{"compound": "gaseous ReOF", "system": "name: fluorooxorhenium", "method": "ωB97M-V//ωB97X-D3(BJ)", "Re 6s character of the vertically ionized orbital [%]": 50, "Re 5d character of the vertically ionized orbital [%]": 45, "root-mean-square (RMS) radius of the orbital from which the electron is removed in vertical ionization [Å]": 1.5}